Calculated properties

* Nb2O5 (P2/m): PBE (remark: doubtful: it includes the strain energy of another functional's geometry) energy relative to the Cmmm phase -0.61 meV atom⁻¹
* Ta2O5 (Cmmm), started as P2/m: r2SCAN energy relative to the Cmmm phase 0.00 meV atom⁻¹
* hexagonal MnFe$_3$ (P$\bar{6}$m2): PET-OMat-S (machine-learned potential) energy relative to the Cmmm phase 5.31 meV atom⁻¹
* orthorhombic SbNbO$_4$ (Pnna): SevenNet-0 (machine-learned potential) energy relative to the Cmmm phase -175.6 meV atom⁻¹